tetragonal WFePt2(100) slab (I4/mmm, #139), 3.8 Å film | EAM (force field) | surface energy 2.6 J/m2
MoCoGe (Pnma), (001) surface, 3.5 Å film | r2SCAN+rVV10 | surface energy 2.2 J/m2
orthorhombic Mg2YAu(001) slab (Cmcm, #63), 12.0 Å film | HSE06 (remark: doubtful: it includes the strain energy of another functional's geometry) | surface energy 1.0 J/m2
Hf2RuSi2 (P4/mbm), (100) surface, 9.4 Å film | TM (remark: doubtful: it includes the strain energy of another functional's geometry) | surface energy 2.8 J/m2
monoclinic BeZnS2(010) slab (Cm, #8), 3.6 Å film | HISS (remark: doubtful: it includes the strain energy of another functional's geometry) | surface energy 0.4 J/m2
monoclinic Cu2Ge3O8(100) slab (C2/m, #12), 9.6 Å film | HISS (remark: not the ground state; doubtful: it includes the strain energy of another functional's geometry) | surface energy 0.6 J/m2
In3Al2PSb4 (R3m), (11-20) surface, 6.6 Å film | PET-MAD-S 1.6 (machine-learned potential) | surface energy 0.6 J/m2
rhombohedral SrIrRh2Ga4(10-10) slab (R-3m, #166), 6.1 Å film | GGA-PBEsol | surface energy 1.6 J/m2
orthorhombic YRuSn2(001) slab (Cmcm, #63), 11.0 Å film | MS0 (remark: doubtful: it includes the strain energy of another functional's geometry) | surface energy 1.3 J/m2
Hf3Zr2CN4 (I4mm), (110) surface, 6.8 Å film | r²SCAN | surface energy 1.6 J/m2
rhombohedral ordered In0.25Ga0.75As0.25Sb0.75(11-20) slab (R3m, #160), 8.6 Å film | PET-OMat-S (machine-learned potential) | surface energy 0.4 J/m2
hexagonal CoNi(11-20) slab (P-6m2, #187), 7.4 Å film | PET-OMat-S (machine-learned potential) | surface energy 2.5 J/m2
hexagonal dichromium nitride(10-10) slab, 16.3 Å film | r²SCAN | surface energy 2.6 J/m2
tetragonal TaRh(101) slab (P4/mmm, #123), 18.2 Å film | GGA-PBEsol | surface energy 2.6 J/m2
monoclinic NiGeP3(010) slab (Cc, #9), 10.6 Å film | GGA-PBEsol | surface energy 0.9 J/m2
orthorhombic Ca2Ag(110) slab (Pnma, #62), 5.3 Å film | r2SCAN+SOC (remark: doubtful: it includes the strain energy of another functional's geometry) | surface energy 0.6 J/m2
hexagonal TaIrRh(10-10) slab (P6_3/mmc, #194), 3.8 Å film | PET-OMAD-S (machine-learned potential) | surface energy 2.5 J/m2
monoclinic Ca2PtAu(010) slab (P2_1/m, #11), 6.6 Å film | r²SCAN | surface energy 0.9 J/m2
trigonal Al4N2PAs(11-20) slab (P3m1, #156), 7.0 Å film | r²SCAN | surface energy 0.3 J/m2
rhombohedral KCaBr3 (potassium calcium bromide) (R-3, #148), (0001) slab, 14.3 Å film | HSE06 | surface energy 0.1 J/m2
monoclinic Li3Tl2Br5(010) slab (C2/m, #12), 8.3 Å film | PET-OMat-S (machine-learned potential) | surface energy 0.1 J/m2
monoclinic Pt5Ag6(100) slab (C2/m, #12), 9.1 Å film | PET-OMAD-S (machine-learned potential) | surface energy 1.7 J/m2
tetragonal Ta2MnFe(110) slab (P4/mmm, #123), 6.4 Å film | HSE06 (remark: doubtful: it includes the strain energy of another functional's geometry) | surface energy 2.3 J/m2
CuIn2AsSe2 (I-4m2), (100) surface, 4.2 Å film | PET-MAD-S 1.6 (machine-learned potential) | surface energy 0.4 J/m2
CuZn2P2O8 (P-1), (001) surface, 18.4 Å film | r²SCAN | surface energy 0.4 J/m2
HgBiAs (R3m), (11-20) surface, 6.0 Å film | r²SCAN (remark: doubtful: it includes the strain energy of another functional's geometry) | surface energy 0.3 J/m2
PtNi3 (R-3m), (10-10) surface, 4.5 Å film | r²SCAN | surface energy 2.1 J/m2
hexagonal TiNbGe(10-10) slab (P-62m, #189), 11.9 Å film | GGA-PBEsol | surface energy 2.5 J/m2
monoclinic YSbS3(010) slab (P2_1/m, #11), 10.1 Å film | HISS (remark: doubtful: it includes the strain energy of another functional's geometry) | surface energy 0.4 J/m2
trigonal RuCoCu2Al6(11-20) slab (P3m1, #156), 4.1 Å film | r²SCAN | surface energy 1.7 J/m2
trigonal TaSi2C3(11-20) slab (P3m1, #156), 5.6 Å film | r²SCAN | surface energy 0.5 J/m2
Mo2IrCo (P4/mmm), (110) surface, 3.8 Å film | HSE06 (remark: doubtful: it includes the strain energy of another functional's geometry) | surface energy 3.1 J/m2